Simulation summary

Zr$_{2}$Ti$_{2}$Ru [R-3m] was studied in GGA-PBEsol, where its minimum optical phonon frequency ω$_{min}$ at the Γ point (imaginary modes negative) equals 156.6 1/cm. Within DD-r2SCANH, Ba2CaZn3O3S3 [R3] (-1.5% biaxial strain in the (0001) plane) is found to have a calculated energy gap of 4.61 eV. Within r2SCAN+SOC, WPt$_{8}$ [I4/mmm] is found to have a formation energy from the elements of -0.18 eV/atom. Within r²SCAN, CaMnSi2O6 [R-3] is found to have a minimum optical phonon frequency ω$_{min}$ at the Γ point (imaginary modes negative) of 144.2 1/cm. Within r²SCAN, Na$_{4}$InI$_{5}$ [Immm] (remark: without LO-TO splitting) is found to have a top zone-centre optical mode of 155 1/cm. Cs$_{2}$TlCl$_{3}$ [Immm] ((001)-plane biaxial strain: +0.75%) was studied in SCAN+rVV10, where its volume per atom equals 38.3 Å³/atom. Ba$_{2}$CrSbO$_{6}$ [Fm-3m] ((111) in-plane biaxial strain of +1.5%, no out-of-plane cell relaxation) was studied in PBEsol+DMFT, where its largest long-lived d-shell local moment in the paramagnetic state equals 2.957 μ_B and its maximum short-time (τ = 0) d-shell moment equals 3.086 μ_B. Within MACE-MPA-0 (machine-learned potential), Li$_{3}$Cu [Fm-3m] (remark: without LO-TO splitting) is found to have a top zone-centre optical mode of 359 1/cm. Ge$_{4}$C [C2/m] was studied in GGA-PBEsol, where its formation energy from the elements equals 0.37 eV/atom. Pt$_{2}$Al [I4/mmm] was studied in r²SCAN (remark: without LO-TO splitting), where its top zone-centre optical mode equals 353 1/cm. Within LDA, MgLaRhSi$_{2}$ [I-4m2] is found to have a formation energy from the elements of -0.77 eV/atom. Within PET-MAD-S 1.6 (machine-learned potential), CuZnAs [P63mc] is found to have a minimum optical phonon frequency ω$_{min}$ at the Γ point (imaginary modes negative) of 30.05 1/cm. Within GGA-PBEsol, B$_{4}$AsP$_{3}$ [Cm] is found to have a static dielectric constant ε$_{0}$ of 9.5. Within SCAN, Nb$_{2}$Mo [Cmcm] is found to have a density of electronic states g(E) within roughly 0.2 eV on either side of the Fermi level of 0.799 states/eV per atom. InAl$_{2}$N$_{3}$ [P3m1] (uniaxial [0001] strain of +3%, laterally clamped) was studied in TASK, where its calculated E$_{g}$ (direct) equals 1.803 eV. Within PET-OMAD-S (machine-learned potential), Mg$_{3}$HgS$_{4}$ [P-43m] is found to have a Voigt–Reuss–Hill shear modulus of 16.51 GPa, an E$_{VRH}$ of 45.17 GPa, a second-order elastic constant C$_{11}$ of 69.32 GPa, a second-order elastic constant C$_{12}$ of 50.69 GPa, a second-order elastic constant C$_{44}$ of 24.23 GPa and a Poisson's ratio (Voigt–Reuss–Hill average) of 0.368.